DFT results

With r²SCAN on r²SCAN+rVV10 geometries, we obtain for a free-standing slab model of the anatase (I41/amd) TiO2 (100) surface containing 7 cation layers (without adsorbed species) (remark: not checked against measurements; these methods wrongly put other TiO2 phases below rutile) a ΔE vs. bulk rutile (P42/mnm) of 219.5 meV per cation and an E_rel of the parent bulk (ref. bulk rutile, P42/mnm) of -42.5 meV per cation.